First-principles data

PBEsol gives Pb on the Ge site (next to 5 Ni and 4 Pt) in platinum nickel germanide (PtNi3Ge2) (P4mm, #99) (1 out of 8) a mean density of states in a window of roughly ±0.4 eV centred on E_F of 0.335 states/eV per atom.
SevenNet-0 (machine-learned potential) predicts that nickel tin antimonide (NiSnSb2) (P3m1, #156) (remark: doubtful: it relaxed to a cell whose proportions differ from the given one's by over 8%) has a lowest optical-branch frequency at the BZ center (negative for an imaginary mode) of 34.02 1/cm.